DFT results

crystal & symmetry & method & DOS at E$_F$ [per eV per atom] \\
\hline
Y$_3$Ge$_2$ & P4/mbm & optB86b-vdW & 0.89 \\